First-principles data

SrSiAs2, (110) thin film, approximately 10 Å thick, indexed in the unit cell of the ordered structure | DFT-PBEsol | a-axis length: 6.375 Å | lattice parameter b: 6.375 Å | average nearest-neighbor distance ⟨dNN⟩: 2.497 Å | thickness excluding van der Waals radii: 8.804 Å
Ti2MnRh2AuAl2 (P-4m2) | DFT (r2SCAN) | a-axis length: 4.247 Å | unit cell dimension c: 6.280 Å | calculated density: 8.904 g/cm^3 | average nearest-neighbor distance ⟨dNN⟩: 2.604 Å | average nearest-neighbor distance around Al (CN = 13): 2.776 Å
TlAg2AsS4 (I222, #23) | DFT (r2SCAN) | a-axis length: 6.710 Å | lattice parameter b: 6.934 Å | unit cell dimension c: 8.213 Å | calculated density: 5.417 g/cm^3 | average nearest-neighbor distance ⟨dNN⟩: 2.396 Å | shortest interatomic distance d_min: 2.186 Å
Al3Pd (P21/m, #11), cadmium on the aluminum site (3-fold site), 2.08% Cd substitution | DFT-PBEsol | a-axis length: 3.339 Å | lattice parameter b: 8.151 Å | unit cell dimension c: 4.954 Å | mean dopant–neighbour distance over the 3 closest atoms: 2.773 Å | relative change in mean atomic volume: 0.789 %
TiV5W6 (Immm) | DFT (r2SCAN) | a-axis length: 4.350 Å | lattice parameter b: 6.165 Å | unit cell dimension c: 13.10 Å | calculated density: 13.29 g/cm^3 | average nearest-neighbor distance ⟨dNN⟩: 2.652 Å | shortest interatomic distance d_min: 2.646 Å
δ-Ni2Al3 (P-3m1, #164), platinum on the aluminum site (6-fold site), substituted fraction x = 1/18 | DFT (r2SCAN) | a-axis length: 4.024 Å | unit cell dimension c: 4.860 Å | mean dopant–neighbour distance over the 6 closest atoms: 2.524 Å | relative change in mean atomic volume: 0.858 %
ordered Hg0.5Zn0.5S (R3m, #160) | hybrid DFT (HSE06) | a-axis length: 3.999 Å | unit cell dimension c: 19.79 Å
BiSnAg2Te4 (P2/m, #10) | DFT (r2SCAN) | a-axis length: 7.443 Å | lattice parameter b: 4.342 Å | unit cell dimension c: 7.547 Å